First-principles data

1. PdNi2 in No. 164: PBEsol lowest ω_opt(Γ) (< 0 if imaginary) 62.17 1/cm
2. TaNb4Ge3 in No. 140: PET-OMAD-S (machine-learned potential) lowest ω_opt(Γ) (< 0 if imaginary) 84.32 1/cm